{"formula": "cubic ordered Sr0.5Ca0.5Pd", "sg": "Fm-3m, No. 225", "xc": "r2SCAN", "reflectance (450 nm) [%]": 48, "reflectance (550 nm) [%]": 63, "reflectance (633 nm) [%]": 69, "reflectance (650 nm) [%]": 70}
{"formula": "Co3Ir", "sg": "Pmmn", "xc": "r2SCAN", "reflectance (450 nm) [%]": 67, "reflectance (550 nm) [%]": 66, "reflectance (633 nm) [%]": 65, "reflectance (650 nm) [%]": 65}
{"formula": "rhombohedral Pd2PtSn4", "sg": "R-3m, No. 166", "xc": "r2SCAN", "reflectance (450 nm) [%]": 62, "reflectance (550 nm) [%]": 60, "reflectance (633 nm) [%]": 57, "reflectance (650 nm) [%]": 57}
{"formula": "tetragonal ZrPd5Si", "sg": "P4/mmm, No. 123", "xc": "r2SCAN", "reflectance (450 nm) [%]": 62, "reflectance (550 nm) [%]": 59, "reflectance (633 nm) [%]": 56, "reflectance (650 nm) [%]": 56}
{"formula": "cubic SeBr2", "sg": "Fd-3m, No. 227", "xc": "r2SCAN+rVV10", "reflectance (450 nm) [%]": 21, "reflectance (550 nm) [%]": 34, "reflectance (633 nm) [%]": 41, "reflectance (650 nm) [%]": 39}
{"formula": "Sc2NiRhAl4", "sg": "Amm2", "xc": "r2SCAN", "reflectance (450 nm) [%]": 48, "reflectance (550 nm) [%]": 51, "reflectance (633 nm) [%]": 55, "reflectance (650 nm) [%]": 55}
{"formula": "hexagonal LaPd2Al3", "sg": "P6/mmm, No. 191", "xc": "r2SCAN", "reflectance (450 nm) [%]": 44, "reflectance (550 nm) [%]": 52, "reflectance (633 nm) [%]": 51, "reflectance (650 nm) [%]": 51}
{"formula": "tetragonal Y4SiAs2Se", "sg": "I-4m2, No. 119", "xc": "r2SCAN", "reflectance (450 nm) [%]": 34, "reflectance (550 nm) [%]": 35, "reflectance (633 nm) [%]": 35, "reflectance (650 nm) [%]": 35}
{"formula": "Ti4Mn3Cu", "sg": "Pmmm", "xc": "r2SCAN", "reflectance (450 nm) [%]": 41, "reflectance (550 nm) [%]": 45, "reflectance (633 nm) [%]": 48, "reflectance (650 nm) [%]": 49}
{"formula": "tetragonal Ba2Mg3In4Ga", "sg": "P-4m2, No. 115", "xc": "r2SCAN", "reflectance (450 nm) [%]": 59, "reflectance (550 nm) [%]": 55, "reflectance (633 nm) [%]": 57, "reflectance (650 nm) [%]": 57}
{"formula": "Zr2InN", "sg": "Cmcm", "xc": "r2SCAN", "reflectance (450 nm) [%]": 51, "reflectance (550 nm) [%]": 50, "reflectance (633 nm) [%]": 50, "reflectance (650 nm) [%]": 51}
{"formula": "CaIr2AlSi", "sg": "P4/nmm", "xc": "r2SCAN", "reflectance (450 nm) [%]": 48, "reflectance (550 nm) [%]": 55, "reflectance (633 nm) [%]": 54, "reflectance (650 nm) [%]": 55}